DFT results

orthorhombic Ag2GeS3 (Cmc21, #36), point defect Cd_Ge / the study of a defect (r2SCAN, against HSE06's band edges) / E_form (mid-gap Fermi level, growth conditions favoring the defect) 1.83 eV / defect formation energy E_f (most stable site, E_F at mid-gap, growth conditions favoring the defect) 1.83 eV
calcium ferrite-type CaAl2O4, point defect Al_Ca / the study of a defect (r2SCAN, against HSE06's band edges) / E_form (mid-gap Fermi level, growth conditions favoring the defect) 0.44 eV
delafossite CuAlO2 (R-3m), interstitial Ni / the study of a defect (r2SCAN, against HSE06's band edges) / E_form (mid-gap Fermi level, growth conditions favoring the defect) 4.75 eV / interstitial formation energy at mid-gap (elemental reference) 4.09 eV
24R-silicon carbide, point defect Al_Si / the study of a defect (r2SCAN, against HSE06's band edges, with one trapped carrier's self-interaction removed) / E_form (mid-gap Fermi level, growth conditions favoring the defect) 0.87 eV
orthorhombic ordered CdSe0.75S0.25 (Pmn21, #31), point defect Cu_Cd / the study of a defect (r2SCAN+rVV10, against HSE06's band edges, with one trapped carrier's self-interaction removed) / E_form (mid-gap Fermi level, growth conditions favoring the defect) 0.44 eV
cubic pyrochlore scandium pyrogermanate, point defect H_i / the study of a defect (r2SCAN, against HSE06's band edges) / E_form (mid-gap Fermi level, growth conditions favoring the defect) 1.41 eV
monoclinic MoY2O6 (C2/c, #15), point defect Mg_i / the study of a defect (r2SCAN, against HSE06's band edges, with one trapped carrier's self-interaction removed) / E_form (mid-gap Fermi level, growth conditions favoring the defect) 0.98 eV / interstitial formation energy at mid-gap (elemental reference) -2.34 eV
YAl2N3 (Cmc21), interstitial K / the study of a defect (r2SCAN, against HSE06's band edges, with one trapped carrier's self-interaction removed) / E_form (mid-gap Fermi level, growth conditions favoring the defect) 5.92 eV
In3AlO6 (R-3), interstitial Zn / the study of a defect (r2SCAN, against HSE06's band edges) / E_form (mid-gap Fermi level, growth conditions favoring the defect) 0.78 eV / interstitial formation energy at mid-gap (elemental reference) 0.11 eV
orthorhombic Zr3O3N2 (Cmcm, #63), point defect P_i / the study of a defect (r2SCAN, against HSE06's band edges) / E_form (mid-gap Fermi level, growth conditions favoring the defect) 2.17 eV / interstitial formation energy at mid-gap (elemental reference) 1.96 eV
pseudowollastonite-type strontium germanate, point defect C_i / the study of a defect (r2SCAN, against HSE06's band edges) / E_form (mid-gap Fermi level, growth conditions favoring the defect) 3.71 eV / interstitial formation energy at mid-gap (elemental reference) 3.71 eV
rhombohedral InBi3O6 (R-3, #148), point defect Cl_i / the study of a defect (r2SCAN, against HSE06's band edges) / E_form (mid-gap Fermi level, growth conditions favoring the defect) 1.94 eV / interstitial formation energy at mid-gap (elemental reference) 0.19 eV